First-principles data

| Compound | Space group | Case | experiment | Method | Aggregate compressional wave velocity VP [km/s] | Aggregate shear-wave velocity VS [km/s] | θD from the mean sound velocity [K] |
|---|---|---|---|---|---|---|---|
| wurtzite GaAs | P63mc | - | GaAs (F-43m): longitudinal speed of sound = 5.24 km/s, transverse speed of sound = 3.35 km/s (300 K); GaAs (cubic, F-43m): Debye temperature = 345 K (300 K) | DFT-LDA | 4.995 | 2.852 | 335.1 |
| Ba3SiS | Pm-3m, no. 221 | - | - | SevenNet-0 (machine-learned potential) | 3.274 | 1.869 | 179.8 |
| TiSiO4 | F-43m, no. 216 | on the lattice of SnSiO4 | - | rigid-ion Morse (force field) | 8.099 | 4.658 | 545.2 |
| CuFe2O4 | Fd-3m | - | - | PET-OMat-S (machine-learned potential) | 6.751 | 3.317 | 499.6 |
| B2 RuTi | Pm-3m | - | - | PET-MAD-S 1.6 (machine-learned potential) | 5.977 | 3.475 | 470.6 |
| Li2S | Fm-3m | on the lattice of Li2Se | - | PET-OMAD-S+D3(BJ) (machine-learned potential) | 6.202 | 4.019 | 516.7 |
| ZnCr2O4 | I41/amd | - | - | DFT (PBEsol) | 7.165 | 3.432 | 531.8 |
| AuZn3 | Pm-3m | - | - | PET-OMAD-S (machine-learned potential) | 3.681 | 1.436 | 198.7 |
| Ni4TiAl3 | Im-3m, no. 229 | - | - | PET-OMat-S (machine-learned potential) | 6.265 | 3.192 | 459.5 |
| pyrochlore Cd2Sb2O7 | - | - | - | MACE-MPA-0 (machine-learned potential) | 6.099 | 3.431 | 485.0 |
| SrCd3O4 | Pm-3m, no. 221 | - | - | PET-OMat-S (machine-learned potential) | 5.012 | 2.673 | 363.3 |
| fcc Ru | - | - | Ru (P63/mmc): Debye temperature = 600 K (0 K); Ru (hcp, P63/mmc): longitudinal speed of sound = 6534 m/s, or 6.534 km/s, transverse speed of sound = 3740 m/s | CHGNet 0.3.0 (machine-learned potential) | 5.338 | 1.910 | 268.3 |